Computed values

| crystal | symmetry | case | functional | result | measured |
|---|---|---|---|---|---|
| Ta5NbC3 | Cm | under biaxial strain of -3% in the (100) plane | r²SCAN | density of states within about 0.2 eV of the Fermi level 0.214 states/eV per atom; energy relative to the unstrained cell 43.67 meV/atom; mean in-plane stress, positive in tension -17.67 GPa | - |
| h-BN-type magnesium monoxide | - | - | HSE | theoretical band gap 4.84 eV | MgO (phase not stated): band gap 7.8 eV (bulk value, approximate) |
| YLuAl2O6 | I-42m | - | r²SCAN | mean electron mass 0.67 electron masses | - |
| Pd4InBi | P-6m2 | at p = 8 GPa | rSCAN | volume 16.7 Å³ per atom | - |
| K2As4S7 | C2/c | on the lattice of K2Sb4S7 | r²SCAN | mean electron mass 0.88 electron masses | - |
| SnMoS4 | Cm | ε_[010] = -0.8%, uniaxial | PBE+D3(BJ) | volume 19.5 Å³ per atom | - |
| ordered Cs0.5Li0.5Ge | Imm2 | - | GGA-PBEsol | density 2.862 g/cm³; mean distance to the nearest neighbour 2.700 Å; lattice constant a 4.848 Å; lattice constant b 9.541 Å; lattice constant c 7.152 Å; mean distance from the Cs site to its 8 nearest neighbours 3.876 Å | - |
| In6Ga2Se5S3 | P3m1 | ε_[1-100] = +3%, uniaxial | PBE+D3(BJ) | volume 27.2 Å³ per atom | - |